Relaxed structures from a DFT study of an O vacancy near the interface of Al2O3 on Si(001)

They can include metastable forms and reference structures, such as a clean host or a free molecule. Learned potentials proposed many of the starting structures, and made any amorphous part.

A periodic cell (Al54H4O92Si104, charge +2), relaxed in r2SCAN:
254
Lattice="10.8885 0 0 0 10.8885 0 0.0498 0.3116 31.9149" pbc="T T T"
O 9.613 1.696 0.009
O 1.364 4.181 0.138
O 3.957 7.022 0.258
Si 5.986 10.378 0.497
Si 10.722 0.516 0.573
Si 8.291 2.599 0.573
Si 0.188 5.258 0.61
Si 5.128 5.872 0.595
Si 7.719 8.726 0.66
Si 2.488 3.128 0.777
Si 3.009 7.979 1.141
Si 6.792 1.332 1.84
Si 9.511 9.727 1.8
Si 9.467 4.167 1.92
Si 6.765 6.976 1.89
Si 4.181 9.768 1.933
Si 4.08 4.287 1.991
Si 1.227 6.854 2.009
Si 1.323 1.559 2.051
Si 5.461 2.802 3.193
Si 8.139 5.591 3.225
Si 10.816 8.352 3.237
Si 8.181 0.121 3.3
Si 2.737 0.169 3.291
Si 5.42 8.265 3.346
Si 10.81 2.879 3.379
Si 2.716 5.588 3.395
Si 4.094 1.524 4.641
Si 6.796 4.194 4.582
Si 9.481 6.961 4.614
Si 1.353 9.658 4.604
Si 9.488 1.487 4.7
Si 1.309 4.23 4.705
Si 4.061 6.951 4.725
Si 6.804 9.662 4.664
Si 5.439 0.149 6.009
Si 10.889 0.125 5.991
Si 2.708 2.856 6.009
Si 8.132 2.87 6.013
Si 5.447 5.545 5.989
Si 10.852 5.622 6.015
Si 2.687 8.321 6.022
Si 8.14 8.284 6.018
Si 9.527 9.66 7.349
Si 1.349 1.48 7.367
Si 6.792 1.505 7.385
Si 4.073 4.214 7.354
Si 9.508 4.228 7.363
Si 6.791 6.909 7.371
Si 1.342 6.956 7.384
Si 4.068 9.667 7.365
Si 2.705 0.121 8.729
Si 8.178 0.132 8.716
Si 10.869 2.849 8.716
Si 5.421 2.869 8.723
Si 2.722 5.576 8.713
Si 8.162 5.573 8.736
Si 5.428 8.288 8.716
Si 10.873 8.318 8.726
Si 4.07 1.489 10.058
Si 9.521 1.486 10.109
Si 1.355 4.21 10.059
Si 6.802 4.208 10.086
Si 4.085 6.918 10.093
Si 9.519 6.961 10.074
Si 6.818 9.646 10.063
Si 1.339 9.657 10.107
Si 5.474 0.156 11.385
Si 2.7 2.825 11.408
Si 10.885 5.594 11.393
Si 2.705 8.271 11.434
Si 10.871 0.12 11.492
Si 8.128 2.832 11.459
Si 5.494 5.588 11.459
Si 8.165 8.297 11.459
Si 4.132 4.144 12.708
Si 9.495 4.262 12.725
Si 4.132 9.661 12.683
Si 1.36 1.494 12.826
Si 1.338 6.909 12.802
Si 6.79 1.453 12.858
Si 6.861 6.938 12.873
Si 9.48 9.655 12.869
Si 2.789 5.489 14.009
Si 10.801 2.913 14.073
Si 5.479 8.394 14.108
Si 2.81 10.964 14.074
Si 5.417 2.831 14.191
Si 8.229 5.537 14.245
Si 10.84 8.255 14.186
Si 8.109 11.001 14.296
Si 4.112 6.937 15.266
Si 1.418 4.16 15.362
Si 1.401 9.651 15.392
Si 9.464 1.62 15.537
Si 4.062 1.436 15.571
Si 6.794 4.158 15.569
Si 9.559 6.907 15.687
Si 6.714 9.642 15.729
Si 0.429 0.583 16.441
Si 2.137 2.258 16.59
Si 2.652 8.116 16.624
Si 0.504 5.79 16.732
Si 5.635 5.861 16.66
Si 7.919 8.043 17.014
Si 5.543 0.393 17.114
Si 7.935 2.684 17.063
O 1.545 7.004 17.189
O 6.804 6.847 17.331
O 6.913 1.356 17.532
H 4.826 5.332 17.778
O 3.605 8.683 17.793
H 0.11 0.299 17.869
O 0.453 4.996 18.164
O 2.222 2.328 18.263
O 8.474 8.706 18.373
O 8.309 3.262 18.51
O 5.16 0.345 18.778
Al 1.042 3.606 19.226
O 1.543 10.006 19.238
Al 1.621 0.833 19.276
Al 6.991 0.848 19.401
Al 3.741 8.236 19.448
O 8.757 0.558 19.553
O 2.477 4.641 19.634
O 5.435 7.576 19.614
O 0.335 2.025 19.661
Al 1.163 6.024 19.698
O 5.419 4.658 19.856
O 7.945 5.544 19.863
Al 8.636 9.579 19.885
Al 6.286 6.112 20
O 10.707 7.19 20.038
O 2.264 7.442 20.007
Al 7.664 3.726 20.162
Al 0.866 8.755 20.274
O 6.918 10.129 20.347
O 6.608 2.252 20.351
Al 9.803 1.555 20.544
O 0.178 4.689 20.488
Al 4.407 11.057 20.459
O 2.839 0.981 20.602
Al 3.898 4.383 20.582
Al 9.18 6.538 20.678
O 4.282 9.352 20.734
O 10.169 9.57 20.73
Al 6.037 8.667 20.955
O 8.11 8.037 21.055
O 9.117 3.076 21.211
O 4.129 2.988 21.654
O 6.17 6.564 21.775
O 5.253 0.691 21.945
O 10.591 0.819 21.937
O 1.387 9.239 22.039
Al 2.754 1.937 22.078
Al 5.869 2.466 22.072
O 6.971 4.011 22.072
Al 10.522 4.319 22.101
O 3.443 5.423 22.056
O 1.469 3.167 22.219
O 9.143 5.632 22.254
Al 10.609 9.935 22.44
Al 4.713 6.403 22.723
O 6.271 9.102 22.721
Al 8.23 8.392 22.83
O 7.415 1.633 22.94
Al 6.73 10.9 22.855
Al 8.354 3.093 23.003
Al 2.202 4.574 23.006
O 0.765 5.535 22.994
Al 7.267 5.544 23.078
O 10.028 8.265 23.126
O 4.062 7.894 23.238
Al 2.521 8.729 23.227
O 8.416 10.169 23.206
Al 0.295 1.612 23.38
O 2.052 1.165 23.543
O 10.119 3.045 23.514
Al 10.922 6.915 23.821
O 5.34 2.716 23.956
O 5.515 5.529 23.982
O 7.696 7.133 23.959
Al 5.051 9.182 24.178
O 10.745 10.855 24.238
O 7.974 4.334 24.339
O 1.549 7.774 24.388
O 3.319 9.874 24.358
O 2.935 3.954 24.508
O 5.878 10.802 24.506
Al 4.75 4.17 24.679
Al 9.12 10.518 24.814
Al 2.352 0.32 25.149
Al 5.253 1.413 25.091
O 10.297 6.059 25.219
Al 8.856 5.118 25.597
Al 7.47 7.752 25.606
O 5.763 8.34 25.628
O 3.609 1.493 25.689
O 8.644 9.082 25.719
Al 2.427 2.918 26.013
Al 1.997 8.167 26.04
O 1.176 1.544 26.119
O 8.595 0.644 26.209
O 4.657 4.447 26.441
O 7.871 6.276 26.532
O 1.997 9.895 26.547
O 5.995 2.082 26.575
O 1.889 4.827 26.684
O 3.521 7.425 26.689
O 9.875 4.294 26.824
Al 0.273 5.694 26.812
O 0.682 7.442 26.921
Al 3.497 5.693 27.009
Al 7.478 1.494 27.247
Al 5.309 8.207 27.379
Al 8.41 9.888 27.366
Al 0.534 0.501 27.541
Al 4.925 3.011 27.698
O 7.259 8.516 27.722
O 3.057 3.013 27.75
O 10.221 9.962 27.814
Al 9.682 3.222 28.166
O 7.986 2.817 28.252
O 5.739 6.753 28.333
Al 7.767 6.859 28.253
Al 0.058 8.342 28.342
O 4.514 9.6 28.286
Al 2.69 9.715 28.298
O 7.136 10.993 28.267
O 10.567 1.75 28.464
O 2.035 0.43 28.606
O 0.485 5.411 28.637
Al 1.936 4.418 28.704
O 3.381 5.454 28.799
O 9.545 7.319 28.764
O 4.627 1.509 28.897
O 5.705 3.997 28.95
Al 2.889 1.834 29.088
O 1.598 8.668 29.072
Al 5.561 10.89 29.13
O 8.097 5.446 29.303
Al 5.038 5.578 29.419
Al 7.361 3.871 29.596
Al 9.911 5.688 29.698
O 1.703 2.99 29.773
O 9.939 3.752 29.84
Al 0.06 2.275 30.222
O 5.64 10.747 30.838
O 0.604 0.775 31.028
O 5.557 5.676 31.037
O 7.475 3.32 31.202
O 10.434 6.237 31.248
H 8.097 8.638 31.17
H 3.296 2.749 31.594

A periodic cell (Al54H4O92Si104, charge +1, net moment 1 μB), relaxed in r2SCAN:
254
Lattice="10.8885 0 0 0 10.8885 0 0.0498 0.3116 31.9149" pbc="T T T"
O 1.374 4.202 0.127
O 3.963 7.029 0.11
Si 5.955 10.37 0.53
Si 10.751 0.495 0.569
Si 8.315 2.594 0.583
Si 0.222 5.311 0.629
Si 5.099 5.921 0.57
Si 2.874 8.131 0.697
Si 7.716 8.741 0.662
Si 2.499 3.15 0.765
Si 6.813 1.319 1.837
Si 9.528 9.719 1.795
Si 9.498 4.175 1.907
Si 6.76 6.984 1.881
Si 4.159 9.655 1.909
Si 1.352 1.553 2.033
Si 4.093 4.311 1.979
Si 1.344 6.9 1.953
Si 2.776 0.14 3.244
Si 5.479 2.809 3.168
Si 8.149 5.591 3.201
Si 10.865 8.329 3.193
Si 8.202 0.112 3.3
Si 5.435 8.281 3.342
Si 10.836 2.876 3.364
Si 2.712 5.599 3.373
Si 4.115 1.509 4.606
Si 6.812 4.195 4.566
Si 9.513 6.957 4.581
Si 1.373 9.658 4.574
Si 9.512 1.484 4.686
Si 1.345 4.223 4.689
Si 4.079 6.946 4.701
Si 6.833 9.64 4.661
Si 0.026 0.117 5.974
Si 5.464 0.142 5.986
Si 2.731 2.838 5.989
Si 8.151 2.869 5.996
Si 5.461 5.545 5.972
Si 10.875 5.612 5.99
Si 2.706 8.318 5.998
Si 8.18 8.277 6.005
Si 4.093 4.205 7.335
Si 9.529 4.226 7.346
Si 4.086 9.664 7.346
Si 9.555 9.652 7.339
Si 1.374 1.472 7.353
Si 6.81 1.501 7.368
Si 6.815 6.905 7.351
Si 1.36 6.953 7.363
Si 2.726 0.114 8.719
Si 8.198 0.127 8.7
Si 10.89 2.844 8.698
Si 5.441 2.864 8.71
Si 2.741 5.57 8.693
Si 8.181 5.569 8.722
Si 5.45 8.285 8.697
Si 10.898 8.312 8.717
Si 4.089 1.486 10.048
Si 1.373 4.208 10.045
Si 6.835 9.643 10.05
Si 9.539 1.483 10.094
Si 6.821 4.205 10.074
Si 4.104 6.915 10.076
Si 9.536 6.958 10.063
Si 1.36 9.652 10.099
Si 5.492 0.153 11.376
Si 2.717 2.824 11.399
Si 8.146 2.829 11.449
Si 5.51 5.586 11.447
Si 10.903 5.591 11.382
Si 2.727 8.267 11.425
Si 8.181 8.294 11.449
Si 10.888 0.118 11.481
Si 4.148 4.144 12.702
Si 9.511 4.26 12.717
Si 4.149 9.659 12.679
Si 1.374 1.493 12.818
Si 1.355 6.906 12.793
Si 6.805 1.452 12.851
Si 6.875 6.937 12.864
Si 9.495 9.655 12.86
Si 2.804 5.488 14.005
Si 10.814 2.911 14.068
Si 5.494 8.392 14.107
Si 2.824 10.964 14.069
Si 5.432 2.831 14.187
Si 8.243 5.536 14.237
Si 10.855 8.255 14.177
Si 8.122 11.001 14.291
Si 4.125 6.935 15.267
Si 1.428 4.162 15.358
Si 1.414 9.651 15.388
Si 9.476 1.62 15.536
Si 4.071 1.442 15.571
Si 6.811 4.159 15.567
Si 9.57 6.911 15.679
Si 6.725 9.647 15.728
Si 0.443 0.584 16.437
Si 2.144 2.264 16.592
Si 2.662 8.114 16.622
Si 0.511 5.792 16.727
Si 5.652 5.862 16.66
Si 7.932 8.048 17.011
Si 5.546 0.398 17.116
Si 7.946 2.683 17.067
O 1.554 7.003 17.189
O 6.816 6.855 17.331
O 6.918 1.358 17.54
H 4.852 5.329 17.782
O 3.604 8.683 17.8
H 0.126 0.305 17.868
O 0.451 5.002 18.162
O 2.21 2.335 18.269
O 8.488 8.706 18.373
O 8.32 3.259 18.517
O 5.154 0.358 18.782
Al 1.022 3.611 19.232
Al 1.614 0.838 19.279
O 1.537 10.01 19.252
Al 6.987 0.849 19.406
Al 3.733 8.236 19.454
O 8.753 0.557 19.566
O 5.425 7.569 19.632
O 0.328 2.026 19.677
O 2.453 4.644 19.657
Al 1.147 6.03 19.7
O 5.389 4.664 19.869
O 7.932 5.537 19.875
Al 8.631 9.574 19.889
Al 6.273 6.104 20.025
O 10.696 7.198 20.045
O 2.253 7.445 20.012
Al 7.676 3.719 20.171
Al 0.857 8.759 20.285
O 6.913 10.121 20.333
O 6.607 2.257 20.356
O 0.138 4.702 20.48
Al 4.397 11.068 20.464
O 2.826 0.988 20.613
Al 9.8 1.546 20.562
Al 3.876 4.386 20.603
Al 9.177 6.525 20.69
O 4.274 9.361 20.733
O 10.161 9.573 20.741
Al 6.026 8.676 20.957
O 8.104 8.031 21.063
O 9.117 3.069 21.226
O 4.115 2.986 21.669
O 6.165 6.556 21.796
O 5.259 0.692 21.942
O 10.581 0.815 21.961
Al 2.719 1.954 22.085
Al 5.861 2.469 22.081
O 6.965 4.009 22.082
Al 10.531 4.311 22.109
O 3.437 5.432 22.071
O 1.373 9.236 22.051
O 1.46 3.206 22.197
O 9.133 5.623 22.267
Al 10.593 9.927 22.454
Al 4.708 6.404 22.744
O 6.258 9.106 22.723
Al 8.215 8.387 22.84
O 7.413 1.634 22.949
Al 6.722 10.905 22.87
Al 8.35 3.096 23.015
Al 2.194 4.589 23.021
O 0.758 5.549 22.996
Al 7.258 5.54 23.094
O 10.014 8.26 23.137
O 4.052 7.896 23.249
Al 2.511 8.734 23.24
O 8.404 10.165 23.216
Al 0.259 1.587 23.427
O 10.116 3.041 23.53
O 2.021 1.19 23.557
Al 10.913 6.917 23.839
O 5.333 2.713 23.967
O 5.504 5.522 23.999
O 7.679 7.134 23.974
Al 5.037 9.191 24.184
O 3.316 9.905 24.329
O 10.723 10.842 24.26
O 7.964 4.331 24.351
O 1.541 7.78 24.401
O 2.919 3.954 24.514
O 5.87 10.807 24.515
Al 4.733 4.163 24.696
Al 9.094 10.514 24.833
Al 5.239 1.415 25.11
Al 2.343 0.324 25.164
O 10.284 6.045 25.223
Al 8.84 5.114 25.614
Al 7.446 7.752 25.626
O 5.737 8.342 25.634
O 3.592 1.504 25.699
O 8.623 9.079 25.731
Al 2.406 2.928 26.041
O 1.153 1.544 26.13
Al 1.981 8.153 26.064
O 8.57 0.648 26.217
O 4.631 4.43 26.455
O 7.851 6.271 26.541
O 2.017 9.885 26.534
O 5.975 2.075 26.595
O 1.871 4.82 26.691
O 3.505 7.406 26.696
O 9.857 4.29 26.837
Al 0.256 5.686 26.827
O 0.646 7.439 26.915
Al 3.48 5.679 27.036
Al 7.462 1.497 27.271
Al 5.283 8.2 27.391
Al 8.386 9.885 27.382
Al 0.497 0.522 27.569
Al 4.898 2.996 27.726
O 7.234 8.507 27.718
O 3.032 3.01 27.78
O 10.201 9.966 27.815
Al 9.653 3.235 28.195
O 7.957 2.828 28.268
O 5.713 6.746 28.343
Al 7.746 6.854 28.268
Al 10.923 8.34 28.345
O 4.501 9.6 28.29
Al 2.678 9.725 28.3
O 7.12 10.987 28.278
O 10.523 1.755 28.488
O 2.013 0.435 28.596
O 0.469 5.423 28.645
Al 1.909 4.421 28.75
O 3.359 5.451 28.823
O 9.52 7.324 28.767
O 4.598 1.498 28.911
O 5.676 3.996 28.962
O 1.587 8.658 29.039
Al 2.858 1.831 29.128
Al 5.545 10.886 29.157
O 8.081 5.446 29.312
Al 5.017 5.58 29.453
Al 7.326 3.881 29.626
Al 9.896 5.694 29.724
O 1.661 2.985 29.788
O 9.926 3.772 29.853
Al 10.903 2.279 30.268
O 5.639 10.752 30.853
O 0.608 0.758 31.009
O 5.601 5.638 31.05
O 7.489 3.296 31.209
H 8.095 8.661 31.168
O 10.441 6.257 31.255
H 3.302 2.778 31.567
O 9.701 2.016 31.903

A periodic cell (Al54H4O92Si104), relaxed in r2SCAN:
254
Lattice="10.8885 0 0 0 10.8885 0 0.0498 0.3116 31.9149" pbc="T T T"
O 9.675 1.708 -0.002
O 1.417 4.24 0.111
Si 2.866 8.255 0.298
Si 5.118 5.945 0.537
Si 10.775 0.478 0.568
Si 8.341 2.601 0.603
Si 0.284 5.377 0.634
Si 5.952 10.362 0.566
Si 2.529 3.176 0.749
Si 7.737 8.755 0.67
Si 6.839 1.315 1.844
Si 1.492 7.012 1.838
Si 9.557 9.716 1.804
Si 9.55 4.198 1.89
Si 6.782 6.987 1.873
Si 4.126 9.547 1.857
Si 1.394 1.551 2.007
Si 4.125 4.334 1.966
Si 0.047 8.314 3.145
Si 2.827 0.114 3.195
Si 5.506 2.82 3.154
Si 8.182 5.594 3.184
Si 8.231 0.114 3.303
Si 10.875 2.879 3.342
Si 2.726 5.641 3.322
Si 5.455 8.292 3.327
Si 9.56 6.968 4.545
Si 1.404 9.667 4.545
Si 4.137 1.502 4.573
Si 6.842 4.202 4.552
Si 9.549 1.492 4.673
Si 1.387 4.243 4.653
Si 4.109 6.944 4.681
Si 6.859 9.633 4.651
Si 0.06 0.119 5.957
Si 5.489 0.145 5.966
Si 2.76 2.844 5.958
Si 8.181 2.874 5.98
Si 5.487 5.549 5.958
Si 0.017 5.615 5.964
Si 2.735 8.323 5.973
Si 8.222 8.28 5.984
Si 1.405 1.481 7.332
Si 6.835 1.504 7.35
Si 4.119 4.205 7.317
Si 9.557 4.235 7.329
Si 6.847 6.911 7.331
Si 1.387 6.959 7.341
Si 4.11 9.669 7.328
Si 9.586 9.656 7.324
Si 2.751 0.12 8.704
Si 8.223 0.129 8.684
Si 0.027 2.849 8.681
Si 5.465 2.866 8.696
Si 2.765 5.574 8.674
Si 8.206 5.574 8.708
Si 0.037 8.315 8.704
Si 5.477 8.29 8.678
Si 4.112 1.49 10.037
Si 1.397 4.214 10.031
Si 6.857 9.648 10.037
Si 9.562 1.489 10.079
Si 6.843 4.21 10.061
Si 4.128 6.92 10.059
Si 9.56 6.964 10.05
Si 1.385 9.657 10.087
Si 5.512 0.155 11.367
Si 2.738 2.829 11.388
Si 8.167 2.833 11.437
Si 0.036 5.594 11.371
Si 5.529 5.59 11.435
Si 2.75 8.271 11.413
Si 8.201 8.298 11.438
Si 0.019 0.122 11.469
Si 4.164 4.152 12.696
Si 9.53 4.265 12.708
Si 4.169 9.664 12.673
Si 1.391 1.498 12.809
Si 6.823 1.458 12.842
Si 1.375 6.911 12.782
Si 6.892 6.941 12.855
Si 9.512 9.66 12.85
Si 2.819 5.493 14.002
Si 10.829 2.915 14.063
Si 5.51 8.395 14.102
Si 2.84 10.97 14.062
Si 5.448 2.836 14.182
Si 8.26 5.539 14.229
Si 10.871 8.259 14.167
Si 8.136 11.007 14.285
Si 4.14 6.939 15.267
Si 1.44 4.167 15.357
Si 1.43 9.654 15.379
Si 9.487 1.624 15.535
Si 4.08 1.45 15.569
Si 6.827 4.163 15.564
Si 9.583 6.918 15.672
Si 6.738 9.655 15.725
Si 0.456 0.586 16.431
Si 2.15 2.268 16.593
Si 2.671 8.116 16.619
Si 0.518 5.796 16.724
Si 5.67 5.867 16.659
Si 7.945 8.057 17.008
Si 5.55 0.403 17.115
Si 7.954 2.684 17.07
O 1.563 7.005 17.183
O 6.828 6.867 17.325
O 6.923 1.361 17.544
H 4.877 5.33 17.785
O 3.598 8.687 17.81
H 0.141 0.307 17.863
O 0.447 5.01 18.163
O 2.197 2.338 18.273
O 8.498 8.707 18.376
O 8.322 3.26 18.523
O 5.148 0.368 18.782
Al 1.004 3.613 19.236
Al 1.6 0.838 19.284
O 1.517 10.011 19.269
Al 6.98 0.85 19.41
Al 3.72 8.232 19.462
O 8.745 0.556 19.578
O 5.411 7.562 19.645
O 0.315 2.026 19.684
O 2.431 4.643 19.674
Al 1.128 6.029 19.712
O 5.358 4.664 19.878
O 7.912 5.532 19.885
Al 8.62 9.57 19.897
Al 6.251 6.094 20.05
O 2.237 7.445 20.019
O 10.679 7.198 20.061
Al 7.676 3.713 20.178
Al 0.842 8.759 20.304
O 6.901 10.114 20.323
O 6.597 2.26 20.358
O 0.107 4.702 20.48
Al 4.385 11.075 20.464
O 2.813 0.992 20.62
Al 9.793 1.541 20.577
Al 3.852 4.384 20.622
Al 9.16 6.518 20.704
O 4.263 9.367 20.728
O 10.143 9.571 20.759
Al 6.011 8.68 20.96
O 8.086 8.026 21.074
O 9.105 3.063 21.235
O 4.098 2.981 21.683
O 6.146 6.547 21.815
O 5.254 0.691 21.94
O 10.572 0.812 21.976
Al 2.693 1.956 22.098
Al 5.847 2.468 22.09
O 6.95 4.006 22.088
Al 10.522 4.31 22.118
O 3.42 5.433 22.084
O 1.353 9.23 22.07
O 1.446 3.22 22.193
O 9.113 5.612 22.276
Al 10.569 9.922 22.474
O 6.238 9.108 22.727
Al 4.689 6.403 22.764
Al 8.194 8.38 22.856
Al 6.705 10.904 22.883
O 7.401 1.632 22.954
Al 8.336 3.096 23.024
Al 2.177 4.593 23.035
O 0.744 5.559 22.996
Al 7.236 5.534 23.111
O 9.994 8.251 23.153
O 8.386 10.161 23.222
O 4.03 7.899 23.256
Al 2.488 8.736 23.268
Al 0.234 1.575 23.455
O 10.103 3.038 23.538
O 1.997 1.192 23.571
Al 10.9 6.915 23.863
O 5.318 2.707 23.979
O 5.481 5.511 24.015
O 7.651 7.13 23.989
Al 5.015 9.193 24.194
O 3.304 9.92 24.329
O 10.691 10.836 24.272
O 7.941 4.321 24.36
O 1.524 7.783 24.429
O 2.897 3.947 24.52
O 5.853 10.808 24.523
Al 4.707 4.153 24.713
Al 9.062 10.516 24.847
Al 5.222 1.414 25.13
Al 2.329 0.325 25.191
O 10.261 6.01 25.219
Al 8.813 5.099 25.63
Al 7.413 7.747 25.649
O 5.702 8.336 25.642
O 3.573 1.513 25.714
O 8.589 9.079 25.734
O 1.13 1.542 26.14
Al 2.381 2.935 26.074
Al 1.949 8.149 26.108
O 8.534 0.652 26.221
O 4.594 4.412 26.47
O 7.82 6.256 26.548
O 2.007 9.886 26.545
O 5.951 2.071 26.615
O 1.847 4.805 26.692
O 3.476 7.386 26.713
Al 0.231 5.662 26.834
O 9.824 4.274 26.852
O 0.582 7.423 26.896
Al 3.45 5.662 27.064
Al 7.437 1.495 27.298
Al 5.245 8.188 27.405
Al 8.35 9.879 27.391
Al 0.471 0.519 27.589
O 7.205 8.486 27.705
O 2.999 3 27.816
Al 4.863 2.977 27.754
O 10.165 9.961 27.813
Al 9.613 3.233 28.224
O 7.918 2.824 28.302
Al 7.715 6.837 28.281
Al 10.872 8.325 28.332
O 4.482 9.589 28.309
O 7.093 10.97 28.281
O 5.683 6.735 28.359
Al 2.658 9.718 28.359
O 10.485 1.75 28.497
O 1.983 0.43 28.61
O 0.446 5.421 28.648
Al 1.878 4.415 28.805
O 9.478 7.315 28.771
O 4.569 1.479 28.928
O 3.328 5.444 28.85
O 5.634 3.991 28.977
O 1.548 8.614 28.982
Al 2.829 1.817 29.176
Al 5.526 10.872 29.19
O 8.063 5.43 29.317
Al 4.986 5.582 29.491
Al 7.274 3.888 29.666
Al 9.877 5.688 29.745
O 1.625 2.972 29.817
O 9.917 3.774 29.868
Al 10.868 2.268 30.294
O 5.689 10.774 30.874
O 0.589 0.735 30.988
O 5.669 5.581 31.054
O 7.504 3.276 31.226
H 8.117 8.682 31.173
O 10.453 6.266 31.253
H 3.331 2.81 31.537
O 4.07 7.332 31.893
